Computed values

* surface reaction Mo(NH2)Br3(ads) + H(ads) → Mo(NH2)Br2(ads) + HBr(ads) on Mo/N-terminated β-Mo2N(001): optB88-vdW//rev-vdW-DF2 (remark: the same calculation in rev-vdW-DF2 missed its lab check; the path's real top is probably higher; only an estimate, as no saddle converged) activation barrier from the separately adsorbed reactants 2.41 eV
* GaAs(110) with one OH on each surface Ga atom and one H on each surface As atom, Zn atom (in C2H5Zn; bonded to C, and to 2 O of the surface) of the adsorbed product of the step O-H* + ZnEt2 → O-ZnEt* + C2H6, coverage 0.74 × 10¹⁴ cm⁻²: r2SCAN on r2SCAN+rVV10 geometries (remark: the surface is metastable, as it has a lower form; the product may have lower forms) Bader charge of Zn (ground state) 1.01 e, Bader charge of Zn (with the core hole, counting its charge) 1.57 e, adsorbate's gain of Bader electrons with the core hole (which overstates the charge transfer) 0.26
* bare rutile SnO2(110), etch step *OH + *OH → *O + H2O(g) (H2O forming from OH and a neighbouring OH; once the site has reacted with 2 HF), 1.29 nm² cell: HSE06-D3(BJ)//r2SCAN+rVV10 (remark: not checked against measurements; other bonds change too; sensitive to the slab's thickness; the initial surface may have a lower form) reaction energy (to the separated products, at the best site found) 2.20 eV
* single Sn adatom on unpassivated W-terminated WC(0001): r2SCAN+rVV10 distance to the nearest W atom (at its lowest site) 2.79 Å, height above the clean surface's outermost atom (at its lowest site) 2.32 Å, Bader charge (at its lowest site) 0.00 e, magnitude of its Hirshfeld spin moment (at its lowest site) 0.25 μB
* a-In–Ga–Zn–O with cation ratio In:Ga:Zn = 4:2:3, O atom (bonded to 2 In, 1 Ga and 1 Zn; 3.55 Å from the defect) at an O vacancy with one H 2.2 Å away (charge -1; as H on metal; the missing O was bonded to 2 In and 2 Ga; the metals nearest to the vacant site are In at 1.5 Å, Zn at 1.7 Å, In at 2.3 Å, Ga at 2.8 Å and Ga at 3.7 Å): r2SCAN (remark: not checked against measurements; a learned potential made the glass; metals trap two of the electrons, and in HSE06 such forms are almost never as stable as charge +1; without the cell's charged background, about 0.2 eV higher per unit of positive charge; with the core hole its sign may differ) initial-state O 1s binding-energy shift (relative to its element's mean in the defect-free film) 0.00 eV, initial-state O 1s binding-energy shift (relative to the same atom without the defect) -0.11 eV
* zinc blende CdTe, scandium replacing cadmium, defect charge of +1: r2SCAN (remark: such values missed their lab check, which had only other elements) initial-state Te 3d binding-energy shift from the perfect crystal (mean over 4 atoms 2.8 Å from the defect's centre) 0.30 eV, initial-state Cd 3d binding-energy shift from the perfect crystal (mean over 11 atoms 4.7 Å from the defect's centre) 0.30 eV
* Ti diffusion along the coincidence interface of Ir(111) with O-terminated α-quartz SiO2(0001), 13:4 surface unit cells, twist angle 13.9°, in-plane strain in SiO2 of -0.4% and -0.4%: r2SCAN (remark: this method missed its lab check; an idealized interface) energy of the substitutional Ti above the most stable state of Ti there 0.88 eV, energy of the pair of substitutional Ti and a vacancy on Ir sites above the most stable state of Ti there 1.01 eV, energy of the Ti interstitial or interstitialcy above the most stable state of Ti there 0.00 eV
* Si(100)(2×1)-H, one H per dimer atom, with F substituted for H at 3.4 nm⁻², one impact of a neutral 25 eV Ar atom, normal incidence, impact parameter 1.44 Å to F (1.5 Å above the top) and 1.75 Å to Si (at the top), slab at 0 K: PBEsol on r2SCAN geometries (remark: not checked against measurements; one trajectory, not a mean) lasting energy change (of the relaxed slab and whatever left it, at rest, over the untouched slab and the free projectile) 2.21 eV
* tetragonal GeO2, hydrogen interstitial defect paired with arsenic replacing germanium, charge +1, spin 1/2, about C1 symmetry, nucleus: O with 2 Ge at 1.87 to 1.90 Å and 1 As at 1.97 Å, 1.97 Å from the atom with the most spin: PBEsol on HSE06 geometries (remark: this charge is never the stable one) isotropic ¹⁷O hyperfine coupling a -97.3 MHz, axial ¹⁷O hyperfine coupling b (A∥ = a + 2b) -10.8 MHz, quadrupole coupling eQVzz/h of ¹⁷O 7.88 MHz, net spin on the atom (in its Voronoi cell) 0.074 electrons
* SiH2I2* → SiH2I* + I* on Co/Si-terminated CoSi(100) with 3.4 preadsorbed CH2CHCH2 per nm², in-plane cell area 1.17 nm²: RPBE//rev-vdW-DF2 (remark: the layer rearranges into a higher form than its reference, and a lower one may exist; the barrier may be too high, as the path starts above the reactants' lowest state) reverse activation barrier from the separately adsorbed products 1.43 eV
* β-Si3N4(0001) functionalized with NH2 at 6.0/nm² and NH at 6.0/nm², band of the O-C stretch of CH3 bonded to O (2 modes per cell) at the reacting site after the step N-H* + Si(nPr)(OMe)3 → N-Si(nPr)(OMe)2* + MeOH, in-plane cell area of 1.5 nm²: PBEsol (remark: such values missed their lab check in r2SCAN+rVV10; the product may have lower forms) harmonic wavenumber (intensity-weighted mean) 1090 cm-1
* gas-phase dissociative ionization e⁻ + RhCp(CO)(NCMe) → RhCp(NCMe)⁺ (rearranged) + CO + 2 e⁻, NCMe: acetonitrile: ωB97M-V//ωB97X-D3(BJ) (remark: not checked against measurements; far from the other functionals) thermochemical threshold energy at 0 K 7.52 eV